monoclinic Al<sub>4</sub>Ga<sub>6</sub>As<sub>5</sub>P<sub>3</sub>Sb<sub>2</sub> (#5) / B1WC (remark: doubtful: it includes the strain energy of another functional's geometry) / energy of mixing ΔE<sub>mix</sub> (reference states: Ga<sub>3</sub>Al<sub>2</sub>P<sub>4</sub>Sb and Ga<sub>3</sub>Al<sub>2</sub>As<sub>4</sub>Sb, both in space group Imm2): 3.743 meV atom⁻¹